Simulation summary

formula; space group; case; method; result
triclinic BaSb2F12; P-1; -; r2SCAN+rVV10; "dE_g/dP -4.8 meV/GPa; theoretical dE_g/d ln V 0.13 eV; theoretical rate of change of the minimum vertical gap with the natural logarithm of volume 0.13 eV; bulk modulus of elasticity 27.7 GPa"
orthorhombic Y2Cu5Ga3; Ibam; -; DFT-r2SCAN; "Drude plasma frequency 4.25 eV; Fermi velocity vF (rms) 4.88 ×10⁵ m/s; product of electrical resistivity ρ and carrier mean free path λ 14.2 ×10⁻¹⁶ Ω m²; lowest plasma frequency ωp 3.97 eV; max. plasma freq. 4.74 eV; ρλ product along the best axis 11.1 ×10⁻¹⁶ Ω m²"
Pt2TaGa; P63/mmc; -; DFT-r2SCAN; mean imaginary dielectric constant ε₂ due to interband transitions at wavelengths of 800 to 2500 nm 14
LuIn(BO3)2; R-3; -; DFT-r2SCAN; "effective mass of holes in the a–b plane 1.3 m_0; effective hole mass along the crystallographic c axis 3.1 m_0"
tetragonal Cr2MnNi9; P4/mmm; -; DFT-r2SCAN; magnetization M 1.05 μB/atom
tetragonal K2PdBr2Cl4; I4/mmm; -; r2SCAN+rVV10; formation energy from the elements -1.34 eV/atom
orthorhombic YbCd3O4; Cmmm; -; DFT-r2SCAN; "CIE L* 33; CIELAB a* -1; CIELAB b* -11; CIELAB chroma C* 11"
tetragonal CoPd7; I4/mmm; -; DFT-r2SCAN; "bare intraband plasma frequency ħω_p 5.61 eV; lowest principal unscreened plasma frequency 4.86 eV; lowest volume plasmon energy Ep 7.87 eV; localised surface plasmon Q factor (−ε1/ε2) for 633 nm light 0.79; solar absorptance at zero transmittance 26 %; visible light transmittance of a 10 nm film 21 %"
monoclinic Ba2RuO5(OH); Cm; -; DFT-r2SCAN; "convex hull distance ΔE_hull 29 meV/atom; crystal binding energy relative to isolated atoms 4.86 eV/atom; mass density 5.50 g/cm^3"
V9Sb7O32; P-1; -; r2SCAN+U; E(VB) − E(VB−1) in the spin channel of the valence-band maximum 0.01 eV
Au3SiBi; Imma; -; DFT-r2SCAN; density of states at the Fermi level with spin-orbit coupling 0.29 per eV per atom
orthorhombic C5H6N2; P2_12_12_1; -; r2SCAN+rVV10 shifted to the HSE06 gap; "real part of the refractive index for E ∥ a at 589 nm 1.88; nb(589 nm) 1.66; n (E ∥ c, λ = 589 nm) 2.03"
tetragonal MgIn12Sn3; P4/mmm; 119Sn Mössbauer spectrum; DFT-r2SCAN; average Mössbauer isomer shift (IS) referenced to CaSnO3 or SnO2 2.85 mm/s
K3Sr2USe6; C2/m; -; r2SCAN+rVV10; "convex hull distance ΔE_hull 0.0 meV/atom; crystal binding energy relative to isolated atoms 4.23 eV/atom; mass density 4.49 g/cm^3; formation energy per atom including spin-orbit coupling -1.832 eV/atom"
trigonal AgNiCrF6; P-31c; -; DFT-HSE06; "magnitude of the largest Cr magnetic moment within atomic spheres 2.44 μ_B; magnitude of the largest Ni magnetic moment within atomic spheres 1.76 μ_B"
TbNb6Sn6; P6/mmm; -; DFT-r2SCAN; "Sn 5p orbital occupancy per atom 2.7; tin 5p band centre (filled states only, Fermi level at zero) -2.71 eV"
orthorhombic Ba2InSnTe5; Cmc2_1; -; DFT-HSE06; theoretical energy gap 0.00 eV
orthorhombic TiSnBi; Fddd; -; DFT-r2SCAN; "electric field gradient Vzz at Ti -4.39 ×10²¹ V/m²; asymmetry parameter η of the Ti EFG tensor 0.43; magnitude of e²qQ/h at the Ti site 26.2 MHz; highest NQR transition frequency for Ti 5.51 MHz; electric field gradient Vzz at Sn -28.2 ×10²¹ V/m²; asymmetry parameter η of the Sn EFG tensor 0.49"
orthorhombic KTl2VO4; Pmn2_1; -; r2SCAN+rVV10; "electric field gradient Vzz at K 2.65 ×10²¹ V/m²; asymmetry parameter η of the K EFG tensor 0.40; magnitude of e²qQ/h at the K site 3.87 MHz; highest NQR transition frequency for K 1.98 MHz; electric field gradient Vzz at Tl -15.0 ×10²¹ V/m²; asymmetry parameter η of the Tl EFG tensor 0.73"
monoclinic BiCrO4Cl; C2/m; -; DFT-r2SCAN; "electric field gradient Vzz at Bi -11.9 ×10²¹ V/m²; asymmetry parameter η of the Bi EFG tensor 0.33; magnitude of e²qQ/h at the Bi site 121 MHz; highest NQR transition frequency for Bi 20.0 MHz; electric field gradient Vzz at Cr 2.48 ×10²¹ V/m²; asymmetry parameter η of the Cr EFG tensor 0.63"
monoclinic Na3Li3CrBr8; C2/m; -; DFT-HSE06; magnitude of the largest Cr magnetic moment within atomic spheres 3.60 μ_B
orthorhombic Tl2BiF5; Immm; -; r2SCAN shifted to the HSE06 gap; "real part of the refractive index for E ∥ a at 589 nm 1.83; nb(589 nm) 1.81; n (E ∥ c, λ = 589 nm) 1.89"
Ba4CaPo5; R-3m; -; r2SCAN+rVV10; "avg. Bader charge (Ba) 1.37 e; avg. Bader charge (Ca) 1.47 e; avg. Bader charge (Po) -1.39 e"
monoclinic Ac2SbH3; C2/m; -; r2SCAN shifted to the HSE06 gap; "theoretical onset energy in excess of the band gap Eg 0.16 eV; direct absorption edge (α = 10 μm⁻¹) 1.77 eV; optical absorption coefficient for vertical transitions at a wavelength of 589 nm 20 per μm; ideal solar cell efficiency for a 0.5 μm thick absorber with direct absorption only 27.4 %"